| Crystal | System | Functional | Remark | Absolute IR intensity A per cell (E-field perpendicular to the surface) [km/mol] |
|---|---|---|---|---|
| α-cristobalite SiO2(101) with 4.9 single silanols per nm² | band of the twist of CH2 bonded to C and O (mixed with the rock of CH3 bonded to C; one mode per cell) at the reacting site after the step O-H* + SiMe3(OEt) → O-SiMe2(OEt)* + CH4, 1.6 nm² cell | DFT (PBEsol) | not checked against measurements; the product may have lower forms | 0.1 |